Calculations on thermal atomic layer deposition of CoAl on Al/Co-terminated CoAl(110) using Co(Me-amd)2 followed by AlCl3 and then H2 (doses: 10 Pa for 2 s then 100 Pa for 10 s then 100 Pa for 10 s, with 5 s purges, Me-amd: N,N'-dimethylacetamidinate) with a mean-field microkinetic model on RPBE//rev-vdW-DF2 (worse than guessing on published processes) (remark: this model missed its lab check; the model has no sink for the precursor's carbon, so any that stays limits growth; no growth of CoAl, with solid AlN favoured; that may be false, as this functional puts deposition too far uphill) yield a net growth per cycle (GPC) of Co at 100 °C of 0.035 atoms/nm².

Calculations on the thermal ALD process for CoSi2 with CoH(PF3)4 as the first precursor and Si2H6 as the second reactant on Si-terminated CoSi2(111) (doses: 10 Pa for 2 s then 100 Pa for 10 s, with 5 s purges) with a mean-field microkinetic model on optB88-vdW//rev-vdW-DF2 (worse than guessing on published processes) (remark: this model missed its lab check; growth from the precursor alone may be false; unlimited, CVD-like growth from an endless supply of gas) yield a net growth per cycle (GPC) of Co at 300 °C of 0.26 atoms/nm² and a net growth per cycle (GPC) of Si at 300 °C of 0.53 atoms/nm².

Calculations on thermal Co ALD on Co(0001) (CoCl2/purge/AlH3(N(CH3)3)/purge) (doses: 10 Pa for 2 s then 100 Pa for 10 s, with 5 s purges) with a mean-field microkinetic model on r2SCAN+rVV10//rev-vdW-DF2 (worse than guessing on published processes) (remark: this model missed its lab check; growth may be false or begin too cold, as the functionals may put it too far downhill; some by-products' volatility is assumed; saturation is unsure, as dense layers rebuild the surface; no growth of Co, with solid CoAl favoured; the co-reactant alone keeps depositing its own metal; a gap in growth may be false, as a full layer can jam in the model) yield a net growth per cycle (GPC) of Co at 100 °C of 0.0054 atoms/nm².

Calculations on thermal ALD of CoSi on Co/Si-terminated CoSi(100) with the dosing sequence Co(η5-C5H5)2 → SiCl4 → H2 (doses: 10 Pa for 2 s then 100 Pa for 10 s then 100 Pa for 10 s, with 5 s purges) with a mean-field microkinetic model on optB88-vdW//rev-vdW-DF2 (worse than guessing on published processes) (remark: this model missed its lab check; growth from the precursor alone may be false; the model has no sink for the precursor's carbon, so any that stays limits growth; self-limited growth, with solid SiC favoured) yield a net growth per cycle (GPC) of Co at 300 °C of 0.64 atoms/nm² and a net growth per cycle (GPC) of Si at 300 °C of 0.65 atoms/nm².